Calculated properties

reaction Ru(cymene)(chd)* → Ru(cymene)* + chd* on Ru(0001) precovered with 3.8 NH per nm², 1.59 nm² cell, chd: 1,3-cyclohexadiene, cymene: p-cymene by optB88-vdW//rev-vdW-DF2 (remark: the same calculation in rev-vdW-DF2 missed its lab check on clean surfaces' barriers; the path may rise further; any barrier to entering the layer is left out; only an estimate, as no saddle converged) => E_TS relative to the gas-phase reactant 0.14 eV
the reaction Rh(Me-amd)(CO)2* → Rh(CO)2* + Me-amd* on Rh(111) precovered with 15.9 Zn per nm², 1.57 nm² cell, Me-amd: N,N'-dimethylacetamidinate by RPBE//rev-vdW-DF2 (remark: the saddle is mainly another motion than the bond's breaking) => E_TS relative to the gas-phase reactant 0.72 eV, change in transition-state energy from the clean surface, with both energies relative to the gas 1.31 eV
HCOOH* → HCO* + OH* on molybdenum(110) with a preadsorbed acac layer of 2.3 acac per nm², 1.75 nm² cell, acac: acetylacetonate by r2SCAN+rVV10//rev-vdW-DF2 (remark: the same calculation in rev-vdW-DF2 missed its lab check on clean surfaces' barriers; the layer has a lower arrangement that the search missed; any barrier to entering the layer is left out) => E_TS relative to the gas-phase reactant -0.80 eV
elementary step H2* → 2H* on Ir(211) with an O precoverage of 9.1 × 10¹⁴ atoms/cm², supercell area of 1.09 nm² by r2SCAN+rVV10//rev-vdW-DF2 (remark: the same calculation in rev-vdW-DF2 missed its lab check on clean surfaces' barriers; the layer has a lower arrangement that the search missed; the search may have missed a lower arrangement of the layer; the saddle is mainly another motion than the bond's breaking; the top lies below the separated reactants or products) => E_TS relative to the gas-phase reactant -0.16 eV